Calculated properties

| formula | system | theory | remark | net Rh GPC at 100 °C [atoms/nm²] | net Rh GPC at 200 °C [atoms/nm²] | net Rh GPC at 300 °C [atoms/nm²] |
|---|---|---|---|---|---|---|
| RhCp(C2H4)2/NH3 thermal ALD process for Rh on Rh(111) | doses: 10 Pa for 2 s then 100 Pa for 10 s, with 5 s purges | a mean-field microkinetic model on optB88-vdW//rev-vdW-DF2 (worse than guessing on published processes) | this model missed its lab check; the model has no sink for the precursor's carbon, so any that stays limits growth; no growth of Rh, with solid C favoured; that may be false, as this functional puts deposition too far uphill | 0.00 | 0.00 | 0.00 |